Computed values

Calculations on the (111) surface of BiScO3 (C2/c) with band alignment in G0W0 (on r²SCAN's bands) yield a G₀W₀ ionisation potential (IP) of 6.42 eV and an E_vac − E_CBM (G0W0, most stable face) of 2.24 eV.
Calculations on La2CoO4 (I4/mmm, tetragonal) with r²SCAN yield a net spin moment of 0.00 μB/atom.
With HSE06, we obtain for LiNbSiO5 (P21/c, monoclinic) a computed electronic band gap of 5.03 eV.
Calculations on Pb2AcBr2F5 (P63/mmc, hexagonal) with r²SCAN+rVV10 yield a formation energy per atom of -2.89 eV atom⁻¹.
With r²SCAN+rVV10, we obtain for Cs2Ta2Te3S3 (C2, monoclinic) a D_calc of 5.68 g/cc, an energy above the lowest-energy combination of other phases of 38 meV/atom and a crystal binding energy relative to isolated atoms of 4.58 eV atom⁻¹.
With HSE06, we obtain for Cu10Mn2Sb4S13 (I-42m, tetragonal) a formation energy per atom of -0.42 eV atom⁻¹.
Calculations on Sc4Ta2B6N3 (P-3m1, trigonal) with r²SCAN yield a D_calc of 7.08 g/cc, an energy above the lowest-energy combination of other phases of 63 meV/atom, a crystal binding energy relative to isolated atoms of 6.91 eV atom⁻¹ and a density of states at the Fermi energy of 0.29 per eV per atom.
Calculations on lithium thiogallate (I-42d, tetragonal) with r²SCAN yield a formation energy per atom of -1.19 eV atom⁻¹.
With r²SCAN+DMFT at 600 K with a fixed double counting, we obtain for Lu2FeIr5B2 (P4/mbm, tetragonal) (double counting: fixed, kelvin: 600) a smaller of the magnetic-ion shares of the valence and conduction band edge states in DMFT, taken as 0 when no gap exists or a wide band sets it of 0.00 %.
Calculations on a Ca atom occupying an Y lattice site in Na2Y14RhO14I14Br5 (P-1, triclinic) with the study of a defect (r²SCAN, against HSE06's band edges, with one trapped carrier's self-interaction removed) yield an E_form (mid-gap Fermi level, growth conditions favoring the defect) of 0.24 eV.
With r²SCAN, we obtain for Ru3IrTe8 (R-3) a D_calc of 9.41 g/cc, an energy above the lowest-energy combination of other phases of 20 meV/atom, a crystal binding energy relative to isolated atoms of 4.05 eV atom⁻¹ and a density of states at the Fermi energy of 0.28 per eV per atom.
With r²SCAN+rVV10, we obtain for wurtzite magnesium selenide (P63mc, hexagonal) a net spin moment of 0.00 μB/atom.
Calculations on Hg3(BF4)AsS (P3m1, trigonal) with r²SCAN+rVV10 yield a shear elastic modulus of 7 GPa and an elastic modulus (E) of 20 GPa.
Calculations on B2CN2 (P3m1, trigonal) with r²SCAN yield a net spin moment of 0.00 μB/atom.
With r²SCAN+rVV10, we obtain for Na2LiBiO4 (P-1, triclinic) a computed smallest direct band-gap energy Eg,dir of 1.86 eV.
With HSE06, we obtain for Cd(NH3)4C2O4 (P-1, triclinic) a computed electronic band gap of 4.84 eV.